First-principles data

Within DFT-r2SCAN, a Co-on-Fe substitution (Co_Fe) in marcasite FeTe2 (space group Pnnm) (25% Co-doped) is found to have an a-axis lattice constant of 5.273 Å, a length of lattice vector b of 6.243 Å, a cell length c of 3.883 Å, an average nearest-neighbor distance at the 6-coordinate dopant site of 2.577 Å and a volume change per atom of 0.772 %.
Ga3 P1 Sb2 (space group Cm) was studied in DFT-r2SCAN, where its a-axis lattice constant equals 7.225 Å, its length of lattice vector b equals 12.52 Å, its cell length c equals 4.173 Å, its density equals 5.215 g cm⁻³, its nearest-neighbor distance averaged over all atoms equals 2.464 Å and its avg. distance from P to its 4 NNs equals 2.406 Å.
Within DFT-PBE, a Te-on-Cl substitution (Te_Cl) in thallium chloride TlCl (space group Fm-3m) (substitution level 1/16) is found to have an a-axis lattice constant of 6.534 Å, an average nearest-neighbor distance at the 6-coordinate dopant site of 3.324 Å and a volume change per atom of 0.265 %.
Within DFT-PBEsol, a C-on-P substitution (C_P) in As2 In6 P3 Sb1 (space group P31m) (substitution level 1/9) is found to have an a-axis lattice constant of 7.294 Å, a cell length c of 7.016 Å, an average nearest-neighbor distance at the 4-coordinate dopant site of 2.223 Å and a volume change per atom of -2.947 %.
A Sc-on-Sr substitution (Sc_Sr) in lead strontium titanium oxide PbSrTi2O6 (space group P4mm) (substitution level 1/4) was studied in DFT-PBE, where its a-axis lattice constant equals 3.894 Å, its cell length c equals 8.601 Å, its average nearest-neighbor distance at the 12-coordinate dopant site equals 2.703 Å and its volume change per atom equals 3.289 %.
Within DFT-PBE, a Co-on-Pd substitution (Co_Pd) in cesium palladium platinum carbide Cs4PdPtC4 (space group P-3m1) (substitution level 1/4) is found to have an a-axis lattice constant of 5.760 Å, a cell length c of 10.48 Å, an average nearest-neighbor distance at the 2-coordinate dopant site of 1.920 Å and a volume change per atom of -0.407 %.
Mn substituting for Co in CoNi3Si4 (space group Pm) (under +2% of biaxial strain in the (100) plane (on the ordered crystal's own axes), 1 in 4) was studied in DFT-PBEsol, where its a-axis lattice constant equals 5.058 Å, its length of lattice vector b equals 3.304 Å, its cell length c equals 5.738 Å, its average nearest-neighbor distance at the 10-coordinate dopant site equals 2.478 Å and its volume change per atom equals 0.233 %.
Pb2 S1 Se1 (space group P4/nmm) was studied in DFT-r2SCAN, where its a-axis lattice constant equals 4.298 Å, its cell length c equals 12.18 Å, its density equals 7.758 g cm⁻³, its nearest-neighbor distance averaged over all atoms equals 2.992 Å and its minimum atomic pair distance r_min equals 2.961 Å.